DFT results

V_O near the interface of SiO₂ on Si₀.₅Ge₀.₅(001), Si₀.₅Ge₀.₅ lattice-matched in plane to Si, 0.9 Å into the Si0.5Ge0.5 from interface 1, total charge 0, reaction: among the atoms of Si-Si + NH3, a step that breaks N-H and forms Si-H
functional: r²SCAN
remark: one path at one site in one model; not checked against measurements
initial-state energy, EIS, with the lone neutral site and NH₃ in the gas phase as the energy zero: -0.32 eV
ΔEFS vs. neutral site + NH₃(g): -0.76 eV